Computed values

When ordered Mg0.75Hg0.25Se0.5Te0.5 (space group R3m) is calculated with PET-OMat-S+D3(BJ) (machine-learned potential), the bulk modulus is 42 GPa.

When TaNb3AsBi3 (space group Pmm2) (uniaxial strain ∥ [010]: +1.2%) is calculated with HISS, the computed band gap is 0.00 eV.

When Bi4O7 (space group P-1) is calculated with r²SCAN+D3(BJ)-ATM, the formation energy is -1.23 eV per atom.

We ran GGA-PBEsol on MoZnInF6 (space group P312) and found that its electron effective mass is 0.91 electron masses.

When Ti3AlB4 (space group Pmmm) is calculated with r²SCAN, the density of states within about 0.2 eV of the Fermi level is 0.381 states/eV per atom.

We ran HSE on LaNiPdAs2 (space group I-4m2) (+1.5% biaxial strain in the (110) plane, other dimensions held) and found that its computed band gap is 0.00 eV.

When K2CdO2 (space group I4/mmm) is calculated with r²SCAN, the lowest optical phonon at the zone centre (negative if imaginary) is 78.09 cm⁻¹, the mean lattice thermal conductivity at 300 K is 3.207 W/(m K), the lattice thermal conductivity across the c axis at 300 K is 2.763 W/(m K), the lattice thermal conductivity along the c axis at 300 K is 4.095 W/(m K) and the mean lattice thermal conductivity at 300 K with a single isotope of each element is 3.240 W/(m K).

When Sc6NiRu2Ir3 (space group C2/m) is calculated with GGA-PBEsol (remark: doubtful: it relaxed to a cell whose proportions differ from the given one's by over 8%), the formation energy is -0.80 eV per atom.

We ran HSE on PbTiF6 (space group Fm-3m) (+3% strain along [001], no Poisson relaxation) and found that its computed smallest direct gap is 5.620 eV.

When tetradymite (Bi2Te2S) (shear strain of +2.25% between the [1-100] and [0001] directions) is calculated with r²SCAN+rVV10, the mean distance to the nearest neighbour is 3.013 Å, the shortest distance from Bi to its first shell of neighbours is 3.002 Å and the longest distance from Bi to its first shell of neighbours is 3.035 Å.

When Na8Se3O (space group Pm-3m) is calculated with GGA-PBEsol, the volume is 22.8 Å³ per atom.

We ran PET-MAD-S 1.6 (machine-learned potential) on calcite-type gallium borate (uniaxial strain ∥ [0001]: -0.8%) and found that its mean lattice thermal conductivity at 300 K is 16.83 W/(m K), its lattice thermal conductivity across the c axis at 300 K is 16.08 W/(m K), its lattice thermal conductivity along the c axis at 300 K is 18.31 W/(m K) and its mean lattice thermal conductivity at 300 K with a single isotope of each element is 17.16 W/(m K).